First-principles data

DFT (LDA) gives a sheet of Bi3SbSeTe5 (Cm) (1 layer) (remark: doubtful) a mh* (harmonic average over directions) of 0.644 mₑ. DFT (r2SCAN) gives Ge6 Hf4 Ni3 Pt3 Zr2 (Pmm2, #25) a mh* (harmonic average over directions) of 0.457 mₑ and an enthalpy of mixing ΔH_mix from the P4̄m2 end members Zr₂NiPtGe₂ and Hf₂NiPtGe₂ of -1.307 meV atom⁻¹. DFT-PBE gives Mg4Zn3O7 (C2/m) a mh* (harmonic average over directions) of 1.463 mₑ, a polycrystalline shear modulus in the Voigt-Reuss-Hill approximation of 88.57 GPa, a VRH Young's modulus of 223.4 GPa, a Poisson's ratio (Voigt–Reuss–Hill average) of 0.261 and an aggregate compressional wave velocity VP of 7.492 km s⁻¹. DFT-PBE predicts that ordered Ge₁.₅Sn₁.₅P₃N (P6̄, #174) has a mh* (harmonic average over directions) of 0.251 mₑ. PBE+D3(BJ) gives O3 Sn2 Zn1 (P2₁/m, #11) a mh* (harmonic average over directions) of 0.836 mₑ. DFT (r2SCAN) predicts that a sheet of ZrSn2Se5S has a mh* (harmonic average over directions) of 0.344 mₑ and a mixing energy relative to isostructural ZrSn₂S₆ and ZrSn₂Se₆ sheets of -9.759 meV atom⁻¹. revTPSS predicts that ordered W₀.₅Mo₀.₅Te₀.₅S₀.₅Se (Pm, #6) has a mh* (harmonic average over directions) of 1.048 mₑ. DFT-PBEsol gives Cs1 Rb1 S3 (Cmc2₁, #36) a mh* (harmonic average over directions) of 2.939 mₑ, a polycrystalline shear modulus in the Voigt-Reuss-Hill approximation of 7.97 GPa, a VRH Young's modulus of 20.38 GPa, a Poisson's ratio (Voigt–Reuss–Hill average) of 0.278, an aggregate compressional wave velocity VP of 2.772 km s⁻¹ and a vt (polycrystal) of 1.537 km s⁻¹.